Calculated properties

formula & symmetry & case & method & surface energy [J m⁻²] \\
\hline
cubic AlFeNb6 & No. 200 & (111) slab & r²SCAN & 2.41 \\
Ni7PtGe8 & P-1 & (100) surface, no spin & r²SCAN & 1.44 \\
MnNi5As & P4/mmm & (001) surface & r²SCAN & 1.45 \\
orthorhombic CuInSe4Sn & No. 74 & (001) slab & r²SCAN & 0.29 \\
murdochite-type MnNi6O8 & - & (210) slab & r²SCAN+U & 1.77 \\
orthorhombic GaMn5 & No. 65 & (010) slab & r²SCAN & 1.65 \\
ZrTiCo & Pnma & (112) surface, no spin & r²SCAN & 2.05 \\
orthorhombic Ge4ScTi & No. 38 & (104) slab & r²SCAN & 1.23 \\